We ran scalar-relativistic r2SCAN on the Cl–Ru pair (neutral atoms, isolated) (most stable electronic state found) and found that its energy of the HOMO with the atoms 0.25 Å apart is -5.57 eV, its energy of the HOMO with the atoms 0.3 Å apart is -5.25 eV, its energy of the HOMO with the atoms 0.35 Å apart is -5.91 eV, its energy of the HOMO with the atoms 0.4 Å apart is -5.41 eV, its energy of the HOMO with the atoms 0.45 Å apart is -5.59 eV and its energy of the HOMO with the atoms 0.5 Å apart is -5.81 eV. When the Mo–Os pair (neutral atoms, isolated) (most stable electronic state found) is calculated with scalar-relativistic r2SCAN, the energy of the HOMO with the atoms 0.35 Å apart is -2.78 eV, the energy of the HOMO with the atoms 0.4 Å apart is -3.02 eV, the energy of the HOMO with the atoms 0.45 Å apart is -3.22 eV, the energy of the HOMO with the atoms 0.5 Å apart is -3.39 eV, the energy of the HOMO with the atoms 0.6 Å apart is -2.38 eV and the energy of the HOMO with the atoms 0.7 Å apart is -3.79 eV.